According to DFT-PBEsol, CaO8Ta2Zr in #5 ((100) biaxial strain, ε = -1.5%) has an effective mass of electrons of 1.13 mₑ.
According to DFT-r2SCAN, ZrSi3O8 in P-4m2 (+3% biaxial strain in the (001) plane) has an effective mass of electrons of 0.66 mₑ.
At the DFT-PBEsol level, Al2In2OS5 in #5 (uniaxial [100] strain of +2%) shows an effective mass of electrons of 0.14 mₑ.
According to PBE+D3(BJ), AuBr4Sc in #12 (remark: doubtful) has an effective mass of electrons of 0.99 mₑ.
According to WC, KO4ScSi in #173 (with the lattice vectors of KAlSiO4) has an effective mass of electrons of 0.57 mₑ.
According to DFT-PBE, CdS (cadmium monosulfide) in #186 (with the lattice vectors of CdSe) has an effective mass of electrons of 0.10 mₑ. As measured, unstrained CdS (P63mc) has an electron mass of 0.2 m_e (at Γ).
At the DFT-PBE level, HfSiO4 (hafnium(IV) silicate) in #65 shows an effective mass of electrons of 0.51 mₑ.
According to rev-vdW-DF2, ordered InCl0.5I0.5 in #38 (+1.5% strain along the [010] axis, no transverse cell relaxation) has an effective mass of electrons of 0.27 mₑ.
According to DFT (LDA), Al2BGaN4 in #25 has an effective mass of electrons of 0.40 mₑ.
At the DFT-PBEsol level, BaO6SrZr2 in #38 (uniaxial [010] strain of -1.5%) shows an effective mass of electrons of 0.50 mₑ.
According to DFT-PBEsol, As3CsHgO6 in #146 ((0001) biaxial strain, ε = +2%) (remark: doubtful: two programs disagree under PBEsol) has an effective mass of electrons of 1.17 mₑ.
At the DFT-PBE level, Al3AsPSb in #156 (remark: doubtful) shows an effective mass of electrons of 0.14 mₑ.
At the DFT-PBE level, C5Si3Ti2 in #156 (uniaxial [1-100] strain of +1.6%) (remark: doubtful) shows an effective mass of electrons of 0.81 mₑ.
At the DFT-PBE level, MgN4Si2Zn in #7 ((001) biaxial strain, ε = +2%) shows an effective mass of electrons of 0.32 mₑ.
At the PBE+D3(BJ) level, CaH4MgO4 in #12 shows an effective mass of electrons of 0.46 mₑ.
At the DFT-PBEsol level, ordered Si0.5Ge0.5 in #12 (+1.5% biaxial (100) strain at constant perpendicular cell length) (remark: doubtful) shows an effective mass of electrons of 0.10 mₑ.
According to DFT-r2SCAN, a sheet of Ga3As2N (on the lattice of Ga3P2N) has an effective mass of electrons of 0.13 mₑ.
At the GFN1-xTB (tight binding) level, GeN8Si4Sn in #6 (+2.4% strain along the [100] axis, no transverse cell relaxation) shows an effective mass of electrons of 1.36 mₑ.
At the GLLB-SC level, GeO6Si2 in #5 ((001) biaxial strain, ε = +2.4%) shows an effective mass of electrons of 0.59 mₑ.
According to DFT-PBEsol, CsGeBr2I in Amm2 has an effective mass of electrons of 0.08 mₑ.
At the DFT-PBE level, ordered AlAs0.5Sb0.5 in #160 shows an effective mass of electrons of 0.10 mₑ.
According to DFT-PBEsol, Mg5O7Zn2 in #12 (+3% biaxial (100) strain at constant perpendicular cell length) has an effective mass of electrons of 0.26 mₑ.
At the DFT-PBE level, ordered Mg0.6Zn0.4O in #12 (+3% strain along the [001] axis, no transverse cell relaxation) shows an effective mass of electrons of 0.27 mₑ.
At the GFN1-xTB (tight binding) level, WMoS4 in P-6m2 (+1.5% biaxial strain in the (0001) plane, other dimensions held) (remark: doubtful: it relaxed to a cell whose proportions differ from the given one's by over 8%) shows an effective mass of electrons of 0.80 mₑ.